Simulation summary

HSE06 on r2SCAN geometries run on BN (boron nitride) [F-43m, #216], Sb substituting for N at the (111) coherent twin boundary, ortho-twin, in the 0 charge state (remark: not checked against measurements) finished: E_seg at the site nearest the fault plane, negative for binding = -0.291 eV